A (001)-cut slab of Pt6Ni2Al (~8 Å thick, indexed on the ordered crystal's axes) was studied in DFT-PBEsol, where its D(E) averaged from about 0.2 eV below to about 0.2 eV above EF equals 1.347 states/eV per atom and its largest on-site spin moment equals 0.000 μ_B.